Computed values

monoclinic CsGaSe$_{3}$ in P2$_{1}$/c | r2SCAN+rVV10 | bulk over shear modulus 2.12 | longitudinal sound speed 2.33 km/s | transverse sound speed 1.25 km/s | mean sound speed 1.40 km/s | Debye temperature 132 K | minimum lattice thermal conductivity 0.27 W/(m K)
tetragonal NbNiGe$_{2}$ in P4/nmm | r²SCAN (remark: metallic, and in good metals electrons carry most of the heat) | bulk over shear modulus 1.63 | longitudinal sound speed 6.00 km/s | transverse sound speed 3.49 km/s | mean sound speed 3.87 km/s | Debye temperature 469 K | minimum lattice thermal conductivity 1.2 W/(m K)
Nb2CoPd in P4/mmm | r²SCAN (remark: metallic, and in good metals electrons carry most of the heat) | bulk over shear modulus 2.80 | longitudinal sound speed 5.45 km/s | transverse sound speed 2.68 km/s | mean sound speed 3.01 km/s | Debye temperature 361 K | minimum lattice thermal conductivity 0.98 W/(m K)
cubic MgInBi in F-43m | r2SCAN+rVV10 | bulk over shear modulus 3.92 | longitudinal sound speed 2.87 km/s | transverse sound speed 1.25 km/s | mean sound speed 1.41 km/s | Debye temperature 137 K | minimum lattice thermal conductivity 0.32 W/(m K)